First-principles data

## hexagonal Y3Sc2Ge3 [P63/mcm, hexagonal]
r²SCAN, from the Fermi surface results
mean plasma frequency: 1.80 eV

## tetragonal ZrSnPo [P4/nmm, tetragonal]
r2SCAN results
electron-phonon resistivity at 300 K along the direction of highest conductivity: 26.67 μΩ·cm
resistivity anisotropy ρ_max/ρ_min: 7.35
Ziman resistivity ρ_e-ph at T = 77 K (r²SCAN): 6.31 μΩ·cm
temperature coefficient of the phonon-limited resistivity at 300 K in r2SCAN: 0.36 % per K
r2SCAN Drude scattering time τ at 300 K: 33.1 fs
r2SCAN plasma frequency: 1.99 eV

## Tl3VO4 [Imm2]
r2SCAN results
DOS effective mass of electrons m_de: 3.18 m_0
smallest principal value of the conduction-band effective mass tensor: 0.64 m_0
electron effective mass in the heaviest direction: 6.53 m_0
interband spacing to the next-higher band at the electron band edge: 0.76 eV
DOS effective mass m_d* for holes: 1.70 m_0
smallest principal effective mass of holes: 0.61 m_0

## tetragonal LiAu2P [I41/amd, tetragonal]
r2SCAN results
ε_inf: 10.21

## monoclinic BiSeCl [C2/m, monoclinic]
r2SCAN results
ε_inf: 6.56

## cubic PtZnGa [F-43m, cubic]
r²SCAN, from the optical spectrum results
Drude plasma frequency: 8.25 eV

## Bi4Se2S [R-3m]
optB86b-vdW results
heat of formation: -0.28 eV per atom

## tetragonal Zr3GeO8 [I-42m, tetragonal]
r2SCAN results
isotope-pure κ_ph at T = 300 K, averaged over directions (BTE, r2SCAN): 4.51 W m⁻¹ K⁻¹
Γ_4ph/Γ_total of heat-carrying phonons at 300 K (r2SCAN, BTE): 9 %

## delafossite SmCuO2
r2SCAN results
mass density: 6.18 g/cm^3
formation energy ΔE_cp relative to the most competing phases: 34 meV per atom

## cubic LaEu3Pd4 [Im-3m, cubic]
r2SCAN results
direction-averaged CLTE at 300 K (full QHA with r2SCAN): 18.8 ppm/°C
degree of cancellation of the positive thermal expansivity contribution by negative-γ phonon modes at T = 300 K (r2SCAN meta-GGA): 3 %

## tetragonal PtCu4Al2 [I4/mmm, tetragonal]
r2SCAN results
hyperbolic bandwidth: 0.00 eV
chroma C*: 16
lightness L*: 84
CIELAB red–green component: 5
CIELAB b*: 15
minimum ħω_p over polarizations: 6.46 eV

## tetragonal Mg4Cd2In2Te [I4/mmm, tetragonal]
r2SCAN results
mean atomic volume: 23.2 Å^3/atom

## Mn3Pt [P-4m2]
r2SCAN results
rms Fermi velocity: 3.69 10⁵ m/s
ω_p↑² − ω_p↓² (↑ majority spin, ↓ minority spin): 0.0 eV²

## monoclinic TiGeO4 [P2/c, monoclinic]
PBEsol results
remark: without LO-TO splitting
highest-frequency Γ mode without LO–TO splitting: 781 1/cm

## orthorhombic Ba3YSb2O9 [Immm, orthorhombic], gap: G0W0, wavelength: 285, thickness: 500
an independent-particle absorption spectrum (r²SCAN, shifted to G0W0's gap) results
calculated offset of the absorption edge above E_g: 0.24 eV
index of refraction at 285 nm: 2.37
refractive-index anisotropy at 285 nm: 0.940

## tetragonal Lu2SnO2 [I4/mmm, tetragonal]
r²SCAN+rVV10 results
heat of formation: -2.78 eV per atom

## rhombohedral Cu3TaTeSe3 [R3m, rhombohedral]
r2SCAN results
largest principal effective mass of holes: 0.774 m_0
separation ΔE between the top valence band and the next lower band at the hole band edge: 0.00 eV

## trigonal GeCl2 [P-3, trigonal]
r²SCAN+rVV10 results
net magnetic moment μ: 0.00 μB/atom

## rhombohedral CsPCl6 [R-3m, rhombohedral]
r²SCAN+rVV10 results
mean atomic volume: 27.1 Å^3/atom

## Pd3Pb2Se2 [R-3m]
r²SCAN+rVV10 results
mass density: 9.96 g/cm^3
formation energy ΔE_cp relative to the most competing phases: 7 meV per atom
E_coh per atom: 4.02 eV per atom
electronic density of states at the Fermi level N(E_F): 0.41 per eV per atom
lab value: Pd3Pb2Se2 (phase not stated): density 9.89 g/cm³ (directly measured, not X-ray)

## cubic CuSn3As4 [P-43m, cubic]
isotropic Eliashberg theory in r²SCAN results
superconducting T_c within the isotropic approximation to Eliashberg theory: 2.1 K

## Y2Zn3P4 [P63/mmc]
r2SCAN results
mean atomic volume: 20.1 Å^3/atom

## monoclinic MgBe2Cl6 [C2/m, monoclinic]
r²SCAN+rVV10 results
heat of formation: -1.82 eV per atom

## tetragonal Lu4ReTe2 [I4/mcm, tetragonal], wavelength: 633, thickness: 10
r²SCAN+rVV10, from the optical spectrum results
Drude plasma frequency: 2.39 eV